First-principles data

| Formula | Symmetry | Method | Stiffness matrix element C44 [GPa] | Poisson's ratio (Voigt–Reuss–Hill average) | Longitudinal wave velocity of the polycrystalline aggregate [km s⁻¹] | Aggregate shear-wave velocity V_S [km s⁻¹] | Debye temperature derived from elastic moduli [K] |
|---|---|---|---|---|---|---|---|
| InGa2AlO6 | R3 | SevenNet-0 (machine-learned potential) | 60.32 | 0.324 | 6.840 | 3.491 | 531.9 |